Computed values

When the gas-phase dissociation BH3(thf) → BH2(thf) + H (thf: tetrahydrofuran) is calculated with CCSD(T)//ωB97X-D3(BJ) (remark: not checked against measurements), the ΔE_diss(0 K) is 4.33 eV.
When the gas-phase dissociation AlMe(PH3) → AlMe + PH3 is calculated with ωB97M-V//ωB97X-D3(BJ) (remark: not checked against measurements), the ΔE_diss(0 K) is 0.09 eV.
When the gas-phase dissociation La(OH) → La + OH is calculated with ωB97M-V//ωB97X-D3(BJ) (remark: not checked against measurements; an atom's spin-orbit lowering may be too small), the ΔE_diss(0 K) is 5.40 eV.
When Ga(SH)3 → Ga(SH)2 + SH (gas phase) is calculated with r²SCAN-D4//ωB97X-D3(BJ) (remark: not checked against measurements), the ΔE_diss(0 K) is 3.36 eV.
When RuF(CO)3 → RuF(CO)2 + CO (gas phase) is calculated with PBE0-D3(BJ)//ωB97X-D3(BJ) (remark: not checked against measurements), the ΔE_diss(0 K) is 1.14 eV.
When the gas-phase dissociation MgCl(OEt) → MgCl + OEt is calculated with B2GP-PLYP-D3(BJ)//ωB97X-D3(BJ) (remark: not checked against measurements; a structure keeps a stray imaginary mode), the ΔE_diss(0 K) is 4.02 eV.
We ran PBE0-D3(BJ)//ωB97X-D3(BJ) on IrCl(PF3)2 → IrCl(PF3) + PF3 (gas phase) (remark: not checked against measurements; includes a large, rough spin-orbit shift) and found that its ΔE_diss(0 K) is 2.62 eV.
When the gas-phase dissociation SbCl2(OMe) → SbCl2 + OCH3 is calculated with B2GP-PLYP-D3(BJ)//ωB97X-D3(BJ) (remark: not checked against measurements), the ΔE_diss(0 K) is 3.15 eV.
We ran ωB97M-V//ωB97X-D3(BJ) on the gas-phase dissociation GeMe3Et → GeMe3 + C2H5 (remark: not checked against measurements) and found that its ΔE_diss(0 K) is 3.27 eV.
When the gas-phase dissociation i-C4H10 → iBu + H (parent molecule: isobutane) is calculated with B2GP-PLYP-D3(BJ)//ωB97X-D3(BJ) (remark: not checked against measurements), the ΔE_diss(0 K) is 4.22 eV.
When I atom loss from gaseous CF3I to form CF3 is calculated with B2GP-PLYP-D3(BJ)//ωB97X-D3(BJ) (remark: not checked against measurements), the ΔE_diss(0 K) is 2.17 eV.
When RuBr(CO)3 → RuBr(CO)2 + CO (gas phase) is calculated with r²SCAN-D4//ωB97X-D3(BJ) (remark: not checked against measurements), the ΔE_diss(0 K) is 1.34 eV.